First-principles data

With PET-OMAD-S (machine-learned potential), we obtain for InGaAl4P6 [P1, #1] a formation energy from the elements of -0.47 eV atom⁻¹.
With PBEsol, we obtain for Bi substituting for Sn (site 1 of 2) in BaSrSn2Se4 [P2/m] (1 in 8) a substitution energy of 0.98 eV.
With PBEsol, we obtain for Sc2IrO6 [P42/mnm, #136] a mean atomic volume of 11.5 Å3/atom.
With SOGGA, we obtain for a neutral vacant Nb site (VNb) in ZnNbF6 [R-3, #148] (32-atom host supercell) a density of states within about 0.4 eV of the Fermi energy of 0.780 states/eV per atom.